Sc2InN3 (space group I4/mmm, tetragonal) by DD-r2SCANH => computed energy gap 1.70 eV
TaZn (space group P4/nmm, tetragonal) by r2SCAN+D3(BJ)+SOC => atomic volume 16.2 Å^3/atom
Cd3Pb2Sn3S8 (space group Pmm2, orthorhombic) by DFT (PBEsol) => mixing enthalpy with respect to Pmm2 Pb5Sn3S8 and Pmm2 Cd5Sn3S8 30.68 meV/atom
KAgCdS2 (space group P2/c, monoclinic) by HSE06 hybrid DFT => length of lattice vector a 7.140 Å, cell parameter along the b axis 5.746 Å, cell length c 6.940 Å
Ir3Al4 (space group R-3m, rhombohedral), neutral aluminum vacancy defect (11-fold site), supercell of 28 atoms by AM05 => density of states within about 0.4 eV of the Fermi energy 0.410 states/eV per atom
Ca5Pb3 (space group P63/mcm, hexagonal) by DFT-LDA => density of states within about 0.4 eV of the Fermi energy 0.658 states/eV per atom
Ti2V6C4AsP3 (space group Cm, monoclinic) by r2SCAN meta-GGA => mixing enthalpy with respect to P3m1 TiV3C2P2 and P3m1 TiV3C2As2 6.183 meV/atom
Hf5Mn4Fe (space group P4/mmm), (101) surface, 12.2 Å film by DFT (PBEsol) (remark: doubtful) => magnetic moment 0.46 μB/atom
SrMgSc2Au4 (space group R-3m, rhombohedral), scandium-site tungsten, on 1 of 8 sublattice sites by r2SCAN meta-GGA => length of lattice vector a 4.675 Å, cell length c 27.59 Å, ⟨d⟩ from the doped site to its 7 NNs 2.734 Å, change in cell volume per atom -0.626 %
PdNi5 (space group P-6m2, hexagonal), (11-20) surface, 5.1 Å thin film by HSE06 hybrid DFT => density of states within about 0.2 eV of the Fermi energy 0.259 states/eV per atom, spin polarization P close to the Fermi level -5.51 %, max. atomic spin moment m_s 1.193 μ_B
Hg3STe2 (space group Cmc21), (100) surface, 20.0 Å film by Stillinger-Weber (force field) => surface energy per unit area 0.45 J/m2
TiNb2V2B6 (space group Cmmm, orthorhombic), niobium-site tantalum, on 1 of 8 sublattice sites by r2SCAN meta-GGA => length of lattice vector a 3.058 Å, cell parameter along the b axis 22.09 Å, cell length c 3.183 Å, ⟨d⟩ from the doped site to its 7 NNs 2.369 Å, change in cell volume per atom -0.091 %
CaAuAl2 (space group Cmcm, orthorhombic), (0 0 1) surface, 14.0 Å thin film by HSE06 hybrid DFT (remark: doubtful: it includes the strain energy of another functional's geometry) => surface energy per unit area 1.40 J/m2
τ-MnAl (space group P4/mmm, tetragonal), manganese-site silver, on 1 of 16 sublattice sites by vdW-DF2 => density of states within about 0.4 eV of the Fermi energy 0.635 states/eV per atom, spin polarization P close to the Fermi level -29.12 %, max. atomic spin moment m_s 2.345 μ_B
Cu4ZnHgGe2Se6Te2 (space group Amm2, orthorhombic) by r2SCAN meta-GGA => atomic volume 23.9 Å^3/atom
Y3Al4Ge2 (space group P31m, trigonal), germanium-site antimony, on 1 of 6 sublattice sites by r2SCAN+SOC (remark: doubtful: it includes the strain energy of another functional's geometry) => substitutional energy 0.31 eV
Ti5TaSb2 (space group P-4m2, tetragonal), neutral titanium antisite on the antimony site, supercell size: 32 atoms, reference: pure elements by DFT (PBEsol) => E_form 1.39 eV
Ti2Ir3Pt3 (space group Pmmm, orthorhombic), neutral iridium antisite on the platinum site (next to 6 Ir, 2 Pt and 4 Ti), supercell of 32 atoms by DFT (PBEsol) => density of states within about 0.4 eV of the Fermi energy 0.458 states/eV per atom
Sc2S3 (space group Fddd), Mo substituting for Sc (site 1 of 2), 1 in 16 by HSE06 hybrid DFT (remark: doubtful: it includes the strain energy of another functional's geometry) => substitutional energy 3.89 eV
Pd3CuZn (space group Cmcm, orthorhombic), (0 0 1) surface, 4.0 Å thin film by r2SCAN+SOC => work function 5.01 eV
K3Cl2I (space group P-3m1, trigonal), (11-20) surface, 9.2 Å thin film by r2SCAN meta-GGA => electron affinity 1.18 eV
Pd5CdP (space group P4/mmm, tetragonal) by DFT-LDA => density of states within about 0.4 eV of the Fermi energy 0.439 states/eV per atom
Ni2B (space group I4/mcm, tetragonal), boron-site indium, on 1 of 8 sublattice sites by r2SCAN meta-GGA => length of lattice vector a 5.110 Å, cell length c 4.301 Å, ⟨d⟩ from the doped site to its 10 NNs 2.415 Å, change in cell volume per atom 9.745 %
KSO4 (space group P-1), neutral K vacancy, 24-atom cell by r2SCAN meta-GGA => total spin moment m_s of the cell 1 μ_B, max. atomic spin moment m_s 0.357 μ_B